r²SCAN+U gives MnLiO₃ (space group C2/m) a maximum local magnetic moment of 2.48 μ_B, a J_s of 0.00 T and an energy change from FM to the most stable non-FM ordering of -72 meV per magnetic atom.